Computed values

Within PBEsol on r2SCAN+rVV10 geometries, perovskite BaTiO3 with 4 K for Ba and 4 Nb for Ti in 8 formula units (one quasi-random cell, stress-free, space group Cc, pseudocubic axes a ≤ b ≤ c) (remark: not checked against measurements) is found to have an average titanium Born charge along a of 6.37 e, a mean Ti BEC along b of 6.25 e, an avg. Ti Born effective charge (BEC, cc component) of 6.25 e, an average niobium Born charge along a of 8.17 e, a mean Nb BEC along b of 8.17 e and an avg. Nb Born effective charge (BEC, cc component) of 8.17 e.